Calculated properties

## rhombohedral O2SnV in R-3m
DFT (r2SCAN) results
crystallographic density D_x: 6.19 g/cc
energy relative to the most stable decomposition products: 133 meV/atom
cohesion energy: 5.29 eV/atom
DOS(E_F): 0.19 per eV per atom

## rhombohedral B4HfN4Ti5 in R-3m
DFT (r2SCAN) results
crystallographic density D_x: 6.54 g/cc
energy relative to the most stable decomposition products: 46 meV/atom
cohesion energy: 6.80 eV/atom
DOS(E_F): 0.25 per eV per atom

## tetragonal Li5Si2Zn in I-42d
DFT (r2SCAN) results
crystallographic density D_x: 2.32 g/cc
energy relative to the most stable decomposition products: 26 meV/atom
cohesion energy: 2.61 eV/atom
DOS(E_F): 0.24 per eV per atom

## PbHfS3 in Cmcm
r2SCAN+rVV10 results
crystallographic density D_x: 7.08 g/cc
energy relative to the most stable decomposition products: 14 meV/atom
cohesion energy: 5.16 eV/atom
experimental value: PbHfS3 (orthorhombic, Pnma): density 6.84 g/cm³ (X-ray density)